First-principles data

According to DFT (PBEsol), a (010) film of FeB4 (about 8 Å thick, with P for the outermost B) has a work function Φ of 5.2 eV.